First-principles data

An O vacancy holding two H (charge +2) in amorphous In-Zn-O with In:Zn = 5:1 was studied in DFT-r2SCAN (remark: not checked against measurements; a learned potential made the glass; with the core hole its sign may differ; some sites include a lasting rearrangement of the glass), where its 1σ of the initial-state O 1s ΔBE across 7 sites (mean over non-OH O within 4 Å of the defect, vs. the same atoms without the defect) equals 0.05 eV.
Interstitial H (charge -1) in amorphous In2O3 was studied in DFT-r2SCAN (remark: not checked against measurements; a learned potential made the glass; with the core hole its sign may differ; some sites aren't minima in HSE06; some sites include a lasting rearrangement of the glass; most sites probably have a lower form), where its 1σ of ΔEB(O 1s, initial state) over 28 sites, each averaged over O within 4 Å of the defect, referenced to those atoms without the defect equals 0.06 eV.